r²SCAN run on InGaZnO4 (amorphous, low density, 4.75 g/cm³), O atom (bonded to 1 In, 1 Ga and 1 Zn; 3.91 Å from the defect) at interstitial H (charge +1; as a hydroxyl; nearest metals Zn at 2.4 Å, Ga at 2.5 Å, Zn at 2.7 Å, Zn at 3.3 Å and Zn at 3.3 Å) (remark: not checked against measurements; a learned potential made the glass; includes a lasting rearrangement of the glass; without the cell's charged background, about 0.2 eV higher per unit of positive charge; with the core hole its sign may differ) finished: O 1s binding energy shift without final-state effects, relative to the O average in the defect-free film = 0.22 eV, initial-state oxygen 1s core-electron binding energy minus that of the same atom without the defect = 0.20 eV
transition-state theory on r2SCAN+rVV10 run on amorphous HfO2 with 6.7 OH per 100 Å² of surface, reaction [C2H3O2]* + HfCp2Cl2 → Cl* + [C2H3O2]Hf(C5H5)2Cl* (HfCp2Cl2 = dichlorobis(cyclopentadienyl)hafnium) at a full inhibitor layer of acetic acid (bound by AcOH + OH* → C2H3O2* + H2O; 6.7 per nm²), A = 1.19 nm², P = 10 Pa (remark: not checked against measurements; a higher saddle may lie on the way; an unconfirmed saddle; one patch of a glass that a learned potential made; with estimated vibrations) finished: activation energy for reaction out of the adsorbed state from the Arrhenius equation at 250 °C = 1.39 eV, log₁₀ of the Arrhenius prefactor for the surface reaction starting from the adsorbed state, in s⁻¹, at 250 °C = 11.7, lg(k/s⁻¹) for the reaction starting from the adsorbed state, 250 °C = -1.6, log10 of the site-normalised forward rate (s⁻¹) at 250 °C, reverse step neglected = -7.4
RPBE run on Al6Re intermetallic (Cmcm), Al_Re-V_Re pair (remark: not checked against measurements) finished: E_b (Re vacancy and Al on Re's site, energy cost of separating the pair) = 0.14 eV
ωB97M-V/SMD//B3LYP-D4 run on second intermediate in the aqueous cleavage of the Si-N bond of Si(NHSiH3)2F-NHSiH3 (a cluster model of silicon nitride) by water (helped by H2PO4⁻), 3 further explicit waters, etchant at 1 mol/L, associative path; at this point: adduct finished: WBI of the Si–N bond to the leaving group = 0.67, IAO charge on the central Si atom = 1.76 e, IAO charge q(N) of the leaving atom = -1.14 e, Wiberg bond order of the new Si–O bond = 0.51
r2SCAN+rVV10 run on wurtzite-type AlN doped with hafnium on 8.33% of the cation sites and carbon on 8.33% of the anion sites, zero pressure, one Al44Hf4C4N44 SQS finished: mean in-plane Born effective charge of Al (plane normal to c) = 2.57 e, Z*_33(Al), mean, with axis 3 along c = 2.69 e, mean in-plane Born effective charge of Hf (plane normal to c) = 3.47 e, Z*_33(Hf), mean, with axis 3 along c = 4.89 e, mean in-plane Born effective charge of N (plane normal to c) = -2.66 e, Z*_33(N), mean, with axis 3 along c = -2.83 e
binary-encounter-Bethe (BEB) theory on Hartree-Fock orbitals with an ωB97M-V threshold run on gaseous AlEt2Cl, name: chlorodiethylaluminium (remark: not checked against measurements) finished: Maxwellian electron-impact ionization rate coefficient at T_e = 2 eV = 3.5e-16 m³/s, Maxwellian electron-impact ionization rate coefficient at T_e = 3 eV = 3.1e-15 m³/s, Maxwellian electron-impact ionization rate coefficient at T_e = 5 eV = 2.2e-14 m³/s, Maxwellian electron-impact ionization rate coefficient at T_e = 10 eV = 1.2e-13 m³/s
scalar-relativistic LDA run on an isolated pair of neutral K and Os atoms, lowest electronic state found, relative to the separate atoms (remark: not checked against measurements) finished: interaction energy at a separation of 0.3 Å = 8265.7 eV, interaction energy at a separation of 0.35 Å = 5529.0 eV, interaction energy at a separation of 0.4 Å = 3807.2 eV, interaction energy at a separation of 0.45 Å = 2674.1 eV, interaction energy at a separation of 0.5 Å = 1923.4 eV, interaction energy at a separation of 0.6 Å = 1064.4 eV
LAK on r2SCAN geometries run on amorphous In-Zn-O with In:Zn = 1:1, In atom (bonded to 6 O; to 5 O without the defect; 3.82 Å from the defect) at an O vacancy (charge +2; the missing O was bonded to 3 In and 1 Zn; nearest metals Zn at 2.1 Å, In at 2.2 Å, In at 2.5 Å, In at 2.7 Å and Zn at 3.4 Å) (remark: such values missed their lab check, which had only other elements; a learned potential made the glass) finished: ¹¹⁵In C_Q = -291 MHz
GGA-PBEsol run on β-gallia (C2/m), B diffusing interstitially, path: the lowest for long-range travel along one line, charge +3 (remark: a rival form or path lies close; not checked against measurements) finished: lowest principal value of the elastic dipole difference, saddle point minus orientation-averaged ground state (positive = expansive) = -5.9 eV, ΔP_2 (ΔP_1 ≤ ΔP_2 ≤ ΔP_3), principal values of the saddle-point elastic dipole minus the orientation-averaged ground-state dipole, positive = expansive = 1.7 eV, maximum eigenvalue of the elastic dipole difference P_saddle − ⟨P_gs⟩, with ⟨ ⟩ the average over orientations (positive = expansive) = 4.1 eV
LAK on r2SCAN geometries run on a-InGaZnO (In:Ga:Zn = 1:1:4), Zn atom (bonded to 3 O; to 4 O without the defect; 2.36 Å from the defect) at an O vacancy holding one H (charge +1; as H on metal; the missing O was bonded to 4 Zn; nearest metals Zn at 1.9 Å, Zn at 2.1 Å, Zn at 2.4 Å, Zn at 2.8 Å and Zn at 2.9 Å) (remark: such values missed their lab check; a learned potential made the glass) finished: ⁶⁷Zn quadrupolar coupling constant C_Q = 43.1 MHz
GGA-PBEsol run on Ru_5 cluster on α-cristobalite SiO2(101) (4.9 NH2/nm²), best structure from the search, no reaction with the substrate (remark: the same calculation in r2SCAN+rVV10 missed its lab check; may include a change of the surface itself; an atom lies within the surface; includes the cost of raising sunken adatoms to the surface; a cluster changed between flat and heaped in this method; the surface is metastable, as it has a lower form) finished: −E_form per atom of the adsorbed cluster, relative to isolated adatoms (positive = stable) = 1.41 eV, dissociation energy for loss of one atom as an isolated adatom = 2.81 eV
r2SCAN ΔSCF on r2SCAN+rVV10 geometries run on β-Si3N4(0001) surface with 6.0 NH2 and 6.0 NH groups per nm², C atom (in C6H20N4Ta; bonded to 3 H and N; one of 6 alike) of the adsorbed product of the step N-Ta(NMe2)4* + NH3 → N-Ta(NH2)(NMe2)3* + HNMe2 (earlier: Ta(NMe2)5 binds at N-H and loses NMe2 as HNMe2), coverage 0.67 × 10¹⁴ cm⁻² (remark: its lab check passed, but had no case like this; the product may have lower forms) finished: binding energy E_b of the carbon 1s level with respect to the vacuum level of the surface without adsorbates (calibrated to one measured line) = 289.79 eV